Formula & Space group & System & Method & Remark & Result \\
\hline
OH-terminated disordered RuO$_2$ layer on Ru(0001) at 3.8 OH/nm², modelling native ruthenium oxide & - & reaction O-H* + HfCl4 → O-HfCl3* + HCl at a full inhibitor layer of acetic acid (bound by AcOH + OH* → C2H3O2* + H2O; 3.8 per nm²), less one molecule per cell,, 1.57 nm² supercell, gas pressure 10 Pa & transition-state theory on r2SCAN+rVV10 & not checked against measurements; from a constrained structure, not a true saddle; one patch of a glass that a learned potential made; the reference layer relaxed to a lower form; the true top may be higher; with estimated vibrations & Arrhenius E$_a$ of the reaction from the adsorbed state at 250 °C 0.71 eV; log10 A (s⁻¹), reaction from the adsorbed state, 250 °C 13.1; lg(k/s⁻¹) for the reaction starting from the adsorbed state, 250 °C 6.3; lg of the reactive collision probability at the surface at 250 °C 0.0 \\
CO adsorbed on a free monolayer of h-BN & - & coverage 0.74 per nm², intact & r2SCAN+rVV10 & - & q$_{ads}$ (Bader, net) -0.01 e; vacuum-level change caused by the adsorbate 0.01 eV \\
gaseous Cu(dmamp) & - & dmamp: 1-dimethylamino-2-methyl-2-propoxo & ωB97M-V//PBE0-D3(BJ) & - & spin multiplicity 2S+1 of the electronic ground state 1 \\
bare (111) face of copper & - & reaction [C4H9S]* + Hf(OiPr)4 → OiPr* + [C4H9S]Hf(OiPr)3* (Hf(OiPr)4 = tetraisopropoxohafnium) at a full inhibitor layer of butanethiol (bound by BuSH → C4H9S* + ½ H2; 6.1 per nm²), 1.48 nm² supercell, gas pressure 10 Pa & transition-state theory on rev-vdW-DF2//r2SCAN+rVV10 & not checked against measurements; a higher saddle may lie on the way; a product has no bond to the surface, and might desorb; a surface atom is drawn up, over an unknown barrier; an inhibitor lifts off the surface, over an unknown barrier; an unconfirmed saddle; the product can fall back, so it assumes a further step that takes 1 s; the separated products may be too high; with estimated vibrations & log10 of the net turnover frequency in s⁻¹ at 150 °C, neglecting competing reactions -40.3; log10 of the net turnover frequency in s⁻¹ at 250 °C, neglecting competing reactions -35.9; log10 of the net turnover frequency in s⁻¹ at 350 °C, neglecting competing reactions -32.9 \\
MoBr(CO) → MoBr + CO (gas phase) & - & - & B2GP-PLYP-D3(BJ)//ωB97X-D3(BJ) & not checked against measurements & BDE at 0 K 1.44 eV \\
Li & Im-3m & r2SCAN structure & PBEsol + Boltzmann transport with a constant mean free path & the same calculation in r2SCAN missed its lab check & n$_H$(295 K) from the magnitude of the mean Hall coefficient 4.76 ×10²² cm⁻³; Hall mobility per nanometre of carrier mean free path (T = 295 K) 1.36 cm²/(V s) \\
3.12 cat.% Al + 3.12 cat.% Y co-doped tetragonal Hf$_{0.5}$Zr$_{0.5}$O$_2$ (P42/nmc) with compensating O vacancies on 1.56% of O sites & - & unstressed, disorder represented by a single Hf$_{15}$Zr$_{15}$AlYO$_{63}$ quasirandom cell & r2SCAN+rVV10 & this method missed its lab check & energy difference from the polar Pca2_1 phase, E − E(Pca2_1) 12.6 meV per formula unit \\
substitutional fluorine impurity (F_O) in low-density (5.53 g cm⁻³) amorphous InGaZnO$_4$ & - & charge -1, as a fluoride ion, with two electrons trapped near it, with F bonded to Ga at 1.91 Å, Zn at 2.08 Å, In at 2.21 Å & r2SCAN meta-GGA & a learned potential made the glass & harmonic frequency of the defect's highest localized mode with the host clamped 442 1/cm; QTAIM charge of that F atom -0.81 e \\
silicon (100) surface in the 2×1 reconstruction with one hydrogen atom bonded to each dimer atom & - & C atom (in C2H6In; bonded to 3 H and In; one of 2 alike) of the adsorbed product of the step Si-H* + InMe3 → Si-InMe2* + CH4, at a coverage of 0.85/nm² & HSE06 ΔSCF on r2SCAN+rVV10 geometries & not checked against measurements; the product may have lower forms & C 1s XPS chemical shift vs. gas-phase In(CH3)3 (C bonded to 3 H and In) -0.94 eV \\
Ge & Fd$\bar{3}$m, no. 227 & undissociated 60° dislocation, Burgers vector 1/2⟨110⟩, line along ⟨110⟩, glide plane (111), core structure: glide set, with a 5/7 ring and a single period, dipole array with cores 20 Å apart & r2SCAN meta-GGA & not checked against measurements; the cell has little or no gap, so it may not be converged; depends a little on where the elastic correction puts the line & E$_{core}$ (r$_c$ = b) 0.283 eV/Å \\
isolated Al⁰–Mo⁰ atom pair & - & energy: CM frame, scattering: classical, potential: repulsive part, state: lowest found & scalar-relativistic PBE0 & not checked against measurements & diffusion cross-section Q⁽¹⁾ at E = 100 eV 3.73 Å²; diffusion cross-section Q⁽¹⁾ at E = 300 eV 2.19 Å²; diffusion cross-section Q⁽¹⁾ at E = 1000 eV 1.05 Å²; diffusion cross-section Q⁽¹⁾ at E = 3000 eV 0.500 Å² \\
the reaction SiHOH* → OH* + SiH* on Si-terminated tetragonal MoSi2(112) & - & - & r2SCAN+rVV10//rev-vdW-DF2 & the same calculation in rev-vdW-DF2 missed its lab check & activation energy (E$_a$) relative to the adsorbed reactant state 0.47 eV \\